formula; symmetry; method; remark; result; measured
Fe-Pd-Au compound Fe2Pd3Au; P4/mmm; HSE06 hybrid DFT; -; calculated band gap 0.00 eV; -
BeO (beryllium monoxide); P42/mnm; r2SCAN meta-GGA; without LO-TO splitting; ω_max(Γ) 996 cm⁻¹; BeO (bromellite, P63mc): highest zone-centre phonon = 1097 cm⁻¹ (Raman)